DFT results

1. Hg2SeTe (Pmc21), (010) surface, 7.7 Å film: PBEsol mean nearest-neighbour (NN) spacing 2.674 Å, slab thickness d between the centres of the outermost atoms 5.577 Å, shortest interatomic distance d_min 2.656 Å